DFT results

r2SCAN+rVV10 with HSE06 band edges gives the monoclinic As<sub>2</sub>Te<sub>3</sub>(100)/tetragonal Ba<sub>2</sub>CaWO<sub>6</sub>(101) heterojunction a valence band discontinuity ΔE<sub>v</sub> (positive if higher in As<sub>2</sub>Te<sub>3</sub>) of 0.951 eV and a conduction band discontinuity ΔE<sub>c</sub> (positive if higher in As<sub>2</sub>Te<sub>3</sub>) of -2.63 eV. DFT (r2SCAN) gives Hf6CN5 (space group C2/m) a calculated band-gap energy of 0.00 eV. r2SCAN+rVV10 predicts that I-42m Cu2ZnGeS4(110) on Fm-3m KBr(110), fit 2 has a work of interfacial separation of 0.366 J m-2, a shortest nearest-neighbour distance across the interface of 2.41 Å and an interface dipole barrier of 1.30 eV. r2SCAN+rVV10 with HSE06 band edges gives rhombohedral InSe(0001) with a tetragonal Ti<sub>5</sub>Se<sub>4</sub>(110) overlayer (remark: this method failed a lab check: a barrier's change between two metals on one substrate) an n-type SBH of -0.340 eV and a p-type SBH of 1.46 eV. r2SCAN+rVV10 predicts that MoSe<sub>2</sub> monolayer in contact with ZrTe<sub>2</sub> has an ideal work of separation (unrelaxed) of 0.268 J m-2, an out-of-plane spacing between the 2D layer and the electrode of 3.57 Å, a contact work function of 5.04 eV and a vacuum-level shift ΔE<sub>vac</sub> upon sheet adsorption of -0.0615 eV. r2SCAN+rVV10 gives bcc Cs(111) on a fcc Ag(111) substrate a work of interfacial separation of 0.852 J m-2, a shortest nearest-neighbour distance across the interface of 3.21 Å and a contact potential difference V<sub>CPD</sub> of -2.45 eV. r2SCAN+rVV10 with HSE06 band edges gives the tetragonal Si<sub>3</sub>Ge(112) [diamond structure (110)]/orthorhombic ZnGeN<sub>2</sub>(010) heterojunction a valence band discontinuity ΔE<sub>v</sub> (positive if higher in Si<sub>3</sub>Ge) of 1.96 eV and a conduction band discontinuity ΔE<sub>c</sub> (positive if higher in Si<sub>3</sub>Ge) of -0.481 eV. r2SCAN+rVV10 with HSE06 band edges gives rock-salt MgO(100) with an orthorhombic SrNbO<sub>3</sub>(010) overlayer (remark: this method failed a lab check: a barrier's change between two metals on one substrate) an n-type SBH of 2.59 eV and a p-type SBH of 4.10 eV. DFT (r2SCAN) gives LaTc2Ge2 (space group I4/mmm) a density ρ of 8.22 g cm⁻³, a formation energy with respect to competing phases of 90 meV/atom, a cohesive energy (E<sub>coh</sub>) of 5.32 eV atom⁻¹ and a N(E<sub>F</sub>) of 0.58 per eV per atom. r2SCAN+rVV10 with HSE06 band edges gives Pa-3 SrN2O6(100) on R-3m NaLuS2(10-14) a valence band discontinuity ΔE<sub>v</sub> (positive if higher in SrN<sub>2</sub>O<sub>6</sub>) of -3.50 eV and a conduction band discontinuity ΔE<sub>c</sub> (positive if higher in SrN<sub>2</sub>O<sub>6</sub>) of -0.965 eV. r2SCAN+rVV10 with HSE06 band edges predicts that a bilayer with MoS<sub>2</sub> on top of PbFI has a conduction band discontinuity ΔE<sub>c</sub> (positive if higher in MoS<sub>2</sub>) of 0.0543 eV. r2SCAN+rVV10 predicts that hexagonal Zr(10-10) on a cubic CdTe(110) substrate (remark: this method failed a lab check: work of separation) has a work of interfacial separation of 1.94 J m-2. r2SCAN+rVV10 gives cubic ZrN(100) on an orthorhombic Ca<sub>3</sub>GeO(121) substrate (remark: this method failed a lab check: work of separation) a work of interfacial separation of 0.696 J m-2. r2SCAN+rVV10 predicts that fcc Au(111) on an α-Bi<sub>2</sub>Ti<sub>4</sub>O<sub>11</sub>(201) substrate has a shortest nearest-neighbour distance across the interface of 2.26 Å and an interface dipole barrier of 0.226 eV. r2SCAN+rVV10 predicts that orthorhombic InBr(110) on an orthorhombic La<sub>2</sub>TiO<sub>5</sub>(100) substrate, coincidence cell 2 has a work of interfacial separation of 1.13 J m-2, a shortest nearest-neighbour distance across the interface of 2.22 Å and an interface dipole barrier of 1.35 eV. r2SCAN+rVV10 with HSE06 band edges gives a bilayer with WS<sub>2</sub> on top of PtTeS a conduction band discontinuity ΔE<sub>c</sub> (positive if higher in WS<sub>2</sub>) of 1.42 eV. HSE06 with r2SCAN's spin-orbit shift predicts that a bilayer with Mo<sub>0.75</sub>W<sub>0.25</sub>Se<sub>2</sub> on top of PtSeS has a calculated band gap of PtSeS of 2.11 eV and a calculated band gap of Mo<sub>0.75</sub>W<sub>0.25</sub>Se<sub>2</sub> of 1.78 eV. r2SCAN+rVV10 predicts that GaSe monolayer in contact with graphite has an ideal work of separation (unrelaxed) of 0.280 J m-2, an out-of-plane spacing between the 2D layer and the electrode of 3.48 Å, a contact work function of 4.32 eV and a vacuum-level shift ΔE<sub>vac</sub> upon sheet adsorption of 0.224 eV. r2SCAN+rVV10 with HSE06 band edges gives the rhombohedral Ba<sub>3</sub>As<sub>2</sub>O<sub>8</sub>(0001)/hexagonal MoSe<sub>2</sub>(0001) heterojunction a valence band discontinuity ΔE<sub>v</sub> (positive if higher in Ba<sub>3</sub>As<sub>2</sub>O<sub>8</sub>) of -0.649 eV and a conduction band discontinuity ΔE<sub>c</sub> (positive if higher in Ba<sub>3</sub>As<sub>2</sub>O<sub>8</sub>) of 4.22 eV. r2SCAN+rVV10 predicts that Im-3m Ta(110) on Ia-3 Sc2O3(110), fit 2 has a shortest nearest-neighbour distance across the interface of 2.01 Å and an interface dipole barrier of 2.93 eV. r2SCAN+rVV10 with HSE06 band edges gives monolayer SnS on graphite (remark: this method failed a lab check: a barrier's change between two contacts, against spectra) an n-type SBH of 1.79 eV and a p-type SBH of 0.349 eV. r2SCAN+rVV10 predicts that bcc Nb(100) on a cubic NaF(100) substrate has a shortest nearest-neighbour distance across the interface of 2.44 Å and an interface dipole barrier of 3.46 eV. r2SCAN+rVV10 predicts that MoS<sub>2</sub> monolayer in contact with CuZn(110) has an ideal work of separation (unrelaxed) of 0.660 J m-2, an out-of-plane spacing between the 2D layer and the electrode of 2.48 Å, a contact work function of 4.77 eV and a vacuum-level shift ΔE<sub>vac</sub> upon sheet adsorption of -0.0571 eV. r2SCAN with HSE06 band edges predicts that a Ti electrode on amorphous HfSiO<sub>4</sub> (remark: a learned potential made the glass; doubtful) has a p-type SBH of 4.86 eV. r2SCAN+rVV10 with HSE06 band edges predicts that the cubic CuI(110)/tetragonal ZrO<sub>2</sub>(001) heterojunction, coincidence cell 2 has a valence band discontinuity ΔE<sub>v</sub> (positive if higher in CuI) of 3.55 eV and a conduction band discontinuity ΔE<sub>c</sub> (positive if higher in CuI) of 0.418 eV. r2SCAN+rVV10 gives tetragonal BaO<sub>2</sub>(110) on a rhombohedral Al<sub>2</sub>O<sub>3</sub>(01-12) substrate a work of interfacial separation of 1.10 J m-2, a shortest nearest-neighbour distance across the interface of 1.84 Å and an interface dipole barrier of -2.66 eV. r2SCAN+rVV10 predicts that tetragonal CuAl<sub>2</sub>(211) on a L12 HfIr<sub>3</sub>(111) substrate, coincidence cell 3 has a work of interfacial separation of 4.27 J m-2, a shortest nearest-neighbour distance across the interface of 2.37 Å and a contact potential difference V<sub>CPD</sub> of -0.668 eV. HSE06 + SOC predicts that the interface of Ge with Si<sub>0.5</sub>Ge<sub>0.375</sub>Sn<sub>0.125</sub>, (001) orientation, at the in-plane lattice constant of Si<sub>0.1875</sub>Ge<sub>0.8125</sub> has a conduction band discontinuity ΔE<sub>c</sub> (positive if higher in Si<sub>0.5</sub>Ge<sub>0.375</sub>Sn<sub>0.125</sub>) of -0.125 eV, a valence band discontinuity ΔE<sub>v</sub> (positive if higher in Ge) of 0.251 eV, a calculated band gap of Ge of 0.710 eV and a calculated band gap of Si<sub>0.5</sub>Ge<sub>0.375</sub>Sn<sub>0.125</sub> of 0.835 eV. r2SCAN+rVV10 with HSE06 band edges predicts that the GaSe(0001) [P6<sub>3</sub>/mmc]/tetragonal ZnCN<sub>2</sub>(110) heterojunction has a valence band discontinuity ΔE<sub>v</sub> (positive if higher in GaSe) of 1.62 eV and a conduction band discontinuity ΔE<sub>c</sub> (positive if higher in GaSe) of -1.51 eV. HSE06 + SOC predicts that In0.1875Ga0.8125As/In0.0625Al0.1875Ga0.75As0.8125Sb0.1875 on GaAs(001) has a conduction band discontinuity ΔE<sub>c</sub> (positive if higher in In<sub>0.0625</sub>Al<sub>0.1875</sub>Ga<sub>0.75</sub>As<sub>0.8125</sub>Sb<sub>0.1875</sub>) of 0.312 eV, a valence band discontinuity ΔE<sub>v</sub> (positive if higher in In<sub>0.1875</sub>Ga<sub>0.8125</sub>As) of -0.154 eV, a calculated band gap of In<sub>0.1875</sub>Ga<sub>0.8125</sub>As of 1.03 eV and a calculated band gap of In<sub>0.0625</sub>Al<sub>0.1875</sub>Ga<sub>0.75</sub>As<sub>0.8125</sub>Sb<sub>0.1875</sub> of 1.19 eV. r2SCAN+rVV10 gives P-4m2 Si3Ge(112) [diamond structure (110)] on Pnma GdGaO3(001) a work of interfacial separation of 1.99 J m-2, a shortest nearest-neighbour distance across the interface of 1.77 Å and an interface dipole barrier of 1.80 eV. r2SCAN+rVV10 gives monoclinic HfTe<sub>3</sub>(10-1) on a rhombohedral Bi<sub>2</sub>Te<sub>3</sub>(0001) substrate (remark: this method failed a lab check: work of separation) a work of interfacial separation of 0.301 J m-2.